First-principles data

The F$_\text{O}$–Si$_\text{Zr}$ center in monoclinic zirconia in P2$_1$/c (charge 0, spin 1/2, on the O site with 4 Zr at a mean 2.21 Å, about C1 symmetry, nucleus: O with 3 Zr at 2.08 to 2.18 Å, 2.67 Å from the atom with the most spin) was studied in HSE (remark: this charge is never the stable one), where its principal ¹⁷O hyperfine value (smallest in size) equals -22.7 MHz, its principal ¹⁷O hyperfine value (middle in size) equals -22.8 MHz, its principal ¹⁷O hyperfine value (largest in size) equals -34.0 MHz and its core-polarization part of the isotropic ¹⁷O hyperfine coupling equals 2.40 MHz.